{"formula": "Sn_Ni at the (011) twin boundary of MnP-type NiSi", "case": "solute coverage of one atom per 0.66 nm²", "xc": "r2SCAN", "remark": "not checked against measurements", "Rice-Wang change in the work of separation per solute atom (negative if embrittling) (solute at its most stable site on either fracture surface) [eV]": -2.95, "change in the work of separation per area (solute at its most stable site on either fracture surface) [J/m²]": -0.71, "free-surface segregation energy from a substitutional site in bulk NiSi (negative if bound) (solute at its most stable site on either fracture surface) [eV]": -3.88}
{"formula": "Al substituting for Si at the coincidence interface of tetragonal MoSi2(110) with O-terminated α-quartz SiO2(0001)", "case": "one solute atom per 1.59 nm², matched at 9:7 surface cells, rotated by 19°, SiO2 strained by 4.4% and 4%", "xc": "PBEsol", "remark": "the same calculation in r2SCAN missed its lab check; an idealized interface, with no sites tried inside the SiO2; the partner has distorted; the conductor would break within itself first; the fracture surfaces are metastable; the bare oxygen-rich face may have a lower form", "Rice-Wang change in the work of separation per solute atom (negative if embrittling) (solute on the MoSi2 fracture surface) [eV]": 0.61}
{"formula": "Ni segregant at the N-terminated Rh(111)/TiN(111) coincidence interface", "case": "one impurity atom per 1.00 nm², near-coincidence match of 16:13 surface cells, in-plane rotation 13.9°, misfit accommodated by straining TiN -0.4% and -0.4%", "xc": "PBEsol", "remark": "the same calculation in r2SCAN missed its lab check; an idealized interface, with no sites tried inside the TiN", "Rice-Wang change in the work of separation per solute atom (negative if embrittling) (solute on the Rh fracture surface) [eV]": 0.32}
{"formula": "C at the coincidence interface of Cu(111) with two sheets of 2H-MoS2", "case": "one impurity atom per 1.04 nm², near-coincidence match of 19:12 surface cells, in-plane rotation 6.6°, misfit accommodated by straining MoS₂ -0.2% and -0.2%", "xc": "RPBE+D4", "remark": "the same calculation in r2SCAN missed its lab check; an idealized interface, with no sites tried inside the MoS2; includes a transfer of charge that parted faces wouldn't have", "Rice-Wang change in the work of separation per solute atom (negative if embrittling) (solute on the MoS2 fracture surface) [eV]": 2.81}
{"formula": "Sc at the bcc Mo Σ5 (210)[001] symmetric tilt GB", "case": "solute coverage of one atom per 0.89 nm²", "xc": "PBEsol", "remark": "only its sign in r2SCAN was checked against measurements", "Rice-Wang change in the work of separation per solute atom (negative if embrittling) (solute left where the cleavage finds it) [eV]": -0.67}
{"formula": "Zr substituting for Cu at the Al-terminated θ-CuAl₂(001)/bilayer graphene coincidence interface", "case": "solute coverage of one atom per 1.08 nm², surface unit cells matched 3:20, relative rotation 15°, 3.5% and -0.4% strain on graphene", "xc": "r²SCAN+rVV10", "remark": "the same calculation in r2SCAN missed its lab check; an idealized interface, with no sites tried inside the graphene; a lower, rearranged form isn't counted", "Rice-Wang change in the work of separation per solute atom (negative if embrittling) (solute on the CuAl2 fracture surface) [eV]": -0.16, "change in the work of separation per area (solute on the CuAl2 fracture surface) [J/m²]": -0.02}
{"formula": "P-doped Σ3 (112)[11̄0] symmetric tilt grain boundary in bcc W", "case": "solute coverage of one atom per 0.74 nm²", "xc": "r2SCAN", "remark": "only its sign was checked against measurements", "Rice-Wang change in the work of separation per solute atom (negative if embrittling) (solute left where the cleavage finds it) [eV]": -2.89, "change in the work of separation per area (solute left where the cleavage finds it) [J/m²]": -0.63}
{"formula": "Au at the coincidence interface of Mo(110) with N-terminated TiN(111)", "case": "one solute atom per 0.98 nm², matched at 14:13 surface cells, rotated by 0.8°, TiN strained by 0.2% and -2.7%", "xc": "PBEsol", "remark": "the same calculation in r2SCAN missed its lab check; an idealized interface, with no sites tried inside the TiN; the fracture surfaces are metastable", "Rice-Wang change in the work of separation per solute atom (negative if embrittling) (solute on the Mo fracture surface) [eV]": -1.46}